Calculated properties

Calculations on MnCuO2 (space group I4122) with HSE06 hybrid DFT (remark: doubtful: the cell and its end members may not have kept one structure) yield a mixing enthalpy with respect to P42/mmc CuO and P42/mmc MnO of -167.4 meV per atom.